First-principles data

formula; symmetry; system; theory; remark; result
trigonal BaO₆Ta₂; P-31m; fluorine on the oxygen site; the study of a defect in HSE06 (with r2SCAN's lattice and size correction); -; "defect acceptor charge transition level (CTL) relative to EV from the HSE06 hybrid functional 4.84 eV; ionisation energy of the defect's deepest level with respect to the nearer band edge (HSE06) 1.13 eV; dopant donor level below the CBM (HSE06) 1.13 eV"
V2O5; Pnma; interstitial Cl; the study of a defect in HSE06 (with r2SCAN+rVV10's lattice and size correction); -; "defect acceptor charge transition level (CTL) relative to EV from the HSE06 hybrid functional 3.43 eV; ionisation energy of the defect's deepest level with respect to the nearer band edge (HSE06) 1.58 eV"
DyAsO4; I41/amd; Ge on As's site; the study of a defect in HSE06 (with r2SCAN's lattice and size correction); 4f levels left out; "defect acceptor charge transition level (CTL) relative to EV from the HSE06 hybrid functional 1.13 eV; ionisation energy of the defect's deepest level with respect to the nearer band edge (HSE06) 1.13 eV"
rhombohedral Al₂MgSe₄; R-3m; bromine on the selenium site; the study of a defect in HSE06 (with r2SCAN+rVV10's lattice and size correction); -; "defect acceptor charge transition level (CTL) relative to EV from the HSE06 hybrid functional 1.91 eV; ionisation energy of the defect's deepest level with respect to the nearer band edge (HSE06) 0.20 eV; HSE06 bromine donor ionization energy 0.20 eV"
Sr3B2S6; C2/c; Cl on S's site; the study of a defect in HSE06 (with r2SCAN+rVV10's lattice and size correction); -; "defect acceptor charge transition level (CTL) relative to EV from the HSE06 hybrid functional 2.00 eV; ionisation energy of the defect's deepest level with respect to the nearer band edge (HSE06) 1.27 eV; dopant donor level below the CBM (HSE06) 1.27 eV"
orthorhombic BiBrSe; Pnma; polonium on the bismuth site; the study of a defect in HSE06 (with r2SCAN+rVV10's lattice and size correction); -; "defect acceptor charge transition level (CTL) relative to EV from the HSE06 hybrid functional 1.78 eV; ionisation energy of the defect's deepest level with respect to the nearer band edge (HSE06) 0.43 eV; dopant donor level below the CBM (HSE06) 0.43 eV"
monoclinic Ag₂SSnTe₃Zn; Cm; antisite silver on the tin sublattice; a hydrogen-like model (on r2SCAN+rVV10's band mass); a hydrogen-like estimate; "defect acceptor charge transition level (CTL) relative to EV from the HSE06 hybrid functional 0.05 eV; ionisation energy of the defect's deepest level with respect to the nearer band edge (HSE06) 0.05 eV"
monticellite (CaMgSiO4); Pnma; F on O's site; the study of a defect in HSE06 (with r2SCAN's lattice and size correction); -; "defect acceptor charge transition level (CTL) relative to EV from the HSE06 hybrid functional 5.07 eV; ionisation energy of the defect's deepest level with respect to the nearer band edge (HSE06) 1.47 eV; dopant donor level below the CBM (HSE06) 1.47 eV"